Simulation summary

B1 magnesium oxide, Cr replacing Mg (Cr_Mg), most stable configuration of each charge state
functional: hybrid DFT (HSE06)
remark: the supercell may bias an open shell's anisotropy; not checked against measurements
(+2/+1) charge transition level above the VBM at -1.5% hydrostatic volume change: 0.553 eV
(+2/+1) charge transition level above the VBM at +1.5% hydrostatic volume change: 0.608 eV
charge transition level ε(+2/+1) relative to the VBM at -2% biaxial strain in the (001) plane, most favorable defect orientation: 0.507 eV
charge transition level ε(+2/+1) relative to the VBM at +2% biaxial strain in the (001) plane, most favorable defect orientation: 0.623 eV
CTL (+2/+1) from the valence band edge at -1% strain, [110] uniaxial loading, most favourable orientation: 0.539 eV
CTL (+2/+1) from the valence band edge at +1% strain, [110] uniaxial loading, most favourable orientation: 0.548 eV

monoclinic hafnia, defect pair of Mg replacing Hf and the O vacancy (Mg_Hf–V_O), most stable configuration of each charge state
functional: hybrid DFT (HSE06)
remark: the supercell may bias an open shell's anisotropy; a doubtful electronic state; its two charges lie on unlike sites or axes; not checked against measurements
(0/-1) charge transition level above the VBM at -1.5% hydrostatic volume change: 4.477 eV
(0/-1) charge transition level above the VBM at +1.5% hydrostatic volume change: 4.451 eV
ε(0/-1) − E_VBM at -2% biaxial (001) strain: 4.545 eV
ε(0/-1) − E_VBM at +2% biaxial (001) strain: 4.434 eV
thermodynamic transition level ε(0/-1) relative to the valence band maximum, uniaxial stress along [100] giving -1% strain: 4.490 eV
thermodynamic transition level ε(0/-1) relative to the valence band maximum, uniaxial stress along [100] giving +1% strain: 4.424 eV

hexagonal lanthana, O self-interstitial (O_i), most stable configuration of each charge state
functional: hybrid DFT (HSE06)
remark: not checked against measurements
(0/-2) charge transition level above the VBM at -1.5% hydrostatic volume change: 2.271 eV
(0/-2) charge transition level above the VBM at +1.5% hydrostatic volume change: 2.313 eV
ε(0/-2) − E_VBM at -2% biaxial (001) strain: 2.329 eV
ε(0/-2) − E_VBM at +2% biaxial (001) strain: 2.167 eV
CTL (0/-2) from the valence band edge at -1% strain, [100] uniaxial loading, most favourable orientation: 2.276 eV
CTL (0/-2) from the valence band edge at +1% strain, [100] uniaxial loading, most favourable orientation: 2.293 eV

anatase titanium dioxide, Ti vacancy (V_Ti), most stable configuration of each charge state
functional: hybrid DFT (HSE06)
remark: a doubtful state; the supercell may bias an open shell's anisotropy; not checked against measurements
(0/-4) charge transition level above the VBM at -1.5% hydrostatic volume change: 1.856 eV
ε(0/-4) − E_VBM at -2% biaxial (001) strain: 2.069 eV
CTL (0/-4) from the valence band edge at -1% strain, [100] uniaxial loading, most favourable orientation: 1.913 eV

4H-silicon carbide, Ta replacing Si (Ta_Si), most stable configuration of each charge state
functional: hybrid DFT (HSE06)
remark: not checked against measurements
(+1/0) charge transition level above the VBM at -1.5% hydrostatic volume change: 2.526 eV
(+1/0) charge transition level above the VBM at +1.5% hydrostatic volume change: 2.475 eV
ε(+1/0) − E_VBM at -2% biaxial (001) strain: 2.523 eV
ε(+1/0) − E_VBM at +2% biaxial (001) strain: 2.313 eV
CTL (+1/0) from the valence band edge at -1% strain, [100] uniaxial loading, most favourable orientation: 2.428 eV
CTL (+1/0) from the valence band edge at +1% strain, [100] uniaxial loading, most favourable orientation: 2.422 eV

HfZrO4 in Pc, Ti on Hf's site, an ordered alloy, in its lowest form at each charge
functional: hybrid DFT (HSE06)
remark: the supercell may bias an open shell's anisotropy; not checked against measurements
(-1/-2) charge transition level above the VBM at -1.5% hydrostatic volume change: 5.212 eV
(-1/-2) charge transition level above the VBM at +1.5% hydrostatic volume change: 5.030 eV
ε(-1/-2) − E_VBM at -2% biaxial (001) strain: 5.264 eV
ε(-1/-2) − E_VBM at +2% biaxial (001) strain: 5.026 eV
thermodynamic transition level ε(-1/-2) relative to the valence band maximum, uniaxial stress along [100] giving -1% strain: 5.109 eV
thermodynamic transition level ε(-1/-2) relative to the valence band maximum, uniaxial stress along [100] giving +1% strain: 5.122 eV

IGZO in P2/m, defect pair of N replacing O and a F interstitial (N_O–F_i), cation-ordered phase, lowest-total-energy configuration at each defect charge
functional: hybrid DFT (HSE06)
remark: the pair may not be bound; the supercell may bias an open shell's anisotropy; its two charges lie on unlike sites or axes; not checked against measurements
(-1/-2) charge transition level above the VBM at -1.5% hydrostatic volume change: 2.530 eV
(-1/-2) charge transition level above the VBM at +1.5% hydrostatic volume change: 2.542 eV
ε(-1/-2) − E_VBM at -2% biaxial (001) strain: 2.626 eV
ε(-1/-2) − E_VBM at +2% biaxial (001) strain: 2.418 eV
thermodynamic transition level ε(-1/-2) relative to the valence band maximum, uniaxial stress along [100] giving -1% strain: 2.551 eV
thermodynamic transition level ε(-1/-2) relative to the valence band maximum, uniaxial stress along [100] giving +1% strain: 2.520 eV

alpha-gallium nitride, As replacing N (As_N), most stable configuration of each charge state
functional: hybrid DFT (HSE06)
remark: not checked against measurements
(+1/0) charge transition level above the VBM at -1.5% hydrostatic volume change: 0.458 eV
(+1/0) charge transition level above the VBM at +1.5% hydrostatic volume change: 0.452 eV
ε(+1/0) − E_VBM at -2% biaxial (001) strain: 0.488 eV
ε(+1/0) − E_VBM at +2% biaxial (001) strain: 0.308 eV
CTL (+1/0) from the valence band edge at -1% strain, [100] uniaxial loading, most favourable orientation: 0.472 eV
CTL (+1/0) from the valence band edge at +1% strain, [100] uniaxial loading, most favourable orientation: 0.453 eV